Calculated properties

Calculations on CaY2SnC (P4/mmm) with HSE (remark: doubtful: it includes the strain energy of another functional's geometry) yield a formation energy of -0.67 eV per atom.

With PET-OMat-S (machine-learned potential), we obtain for Zn6SSe5 (P3m1) a formation energy of -0.72 eV per atom.

With r²SCAN, we obtain for Cu2SnSTeSe (P21) a formation energy of -0.28 eV per atom.

Calculations on Ca4S3Se (Pm-3m) with r²SCAN yield a formation energy of -2.41 eV per atom.

With PET-OMAD-S (machine-learned potential), we obtain for Ga4PAs2Sb (R3m) a formation energy of -0.25 eV per atom.

With AM05, we obtain for Sc2GeTe (P63/mmc) (remark: doubtful: it includes the strain energy of another functional's geometry) a formation energy of -1.05 eV per atom.

With rVV10, we obtain for In2SeS5 (P1) a formation energy of -0.36 eV per atom.

Calculations on AgLu2AsSe2 (I-4m2) with GGA-PBEsol yield a formation energy of -0.92 eV per atom.

Calculations on Ti4AsInN2 (P-6m2) with PET-OMat-S (machine-learned potential) yield a formation energy of -1.20 eV per atom.

With GGA-PBEsol, we obtain for ScPdP (F-43m) a formation energy of -1.08 eV per atom.

With SevenNet-l3i5 (machine-learned potential), we obtain for Ag3ZnAl6 (P-3m1) a formation energy of -0.03 eV per atom.

Calculations on Pt5AlSn (P4/mmm) with HSE yield a formation energy of -0.70 eV per atom.

Calculations on BaAs2 (P21/m) with DFT-LDA (remark: doubtful: it includes the strain energy of another functional's geometry) yield a formation energy of -0.78 eV per atom.

With GGA-PBEsol, we obtain for Ag3SbSe3 (R3c) a formation energy of -0.09 eV per atom.

With rVV10, we obtain for Cd2Al2S2Se3 (P-3m1) a formation energy of -0.80 eV per atom.

With r²SCAN, we obtain for CuAl2AsTe2 (I-4m2) a formation energy of -0.48 eV per atom.